formula	space group	functional	mean electron mass [electron masses]
C₈H₁₀Br₃NO₈Pb	P1̄	r2SCAN+rVV10	2.00